First-principles data

1. Li2Mn3P9O28 (P-1, No. 2), element: P: r2SCAN, initial state alone mean initial-state estimate of the P 2p3/2 binding energy 130.43 eV, range of the initial-state estimates of P 2p3/2 over the sites 3.08 eV